Simulation summary

With HSE06-D3(BJ)//r2SCAN+rVV10, we obtain for the reaction O-Si(SiCl3)Cl2* + glycol → O-Si(SiCl3)Cl(OCH2CH2OH)* + HCl (co-reactant's ligand exchange; following O-H* + Si2Cl6 → O-Si(SiCl3)Cl2* + HCl; the grafted Si is bonded to one O of the surface; SiCl3 = trichlorosilyl) on α-cristobalite SiO2(101) surface with 4.9 single silanol groups/nm² (in-plane supercell area of 1.63 nm²) (remark: r2SCAN+rVV10 missed its lab check on barriers; a higher saddle may lie on the way) a reaction barrier with respect to the adsorbed initial state of 0.68 eV, an energy of the transition state with respect to the infinitely separated reactants of -0.31 eV, an E(TS) − E(adsorbed products) of 0.51 eV and an effective barrier with desorption included (largest climb from any state to a later one along the reaction path) of 0.71 eV.
With HSE06-D3(BJ)//r2SCAN+rVV10, we obtain for the etch step (*Ge)3Ge(CH3) + HCl(g) → (*Ge)2GeCl(CH3) + *GeH (HCl breaking the Ge-Ge back bond) on Ge(111), with one H on each top Ge atom (1.25 nm² cell) (remark: r2SCAN+rVV10 missed its lab check on barriers; a lower path may exist) an energy barrier from the adsorbed state of 1.89 eV, an ETS relative to the separated reactants of 1.69 eV, an Ea,rev of 1.19 eV and a max_(i<j) (Ej − Ei) along the reaction path of 1.89 eV.